DFT results

formula & symmetry & method & theoretical band gap [eV] \\
\hline
tetragonal Al2GeSe & I-42d & HSE06 & 1.79 \\
As2OSe2 & P-1 & HSE06 & 1.62 \\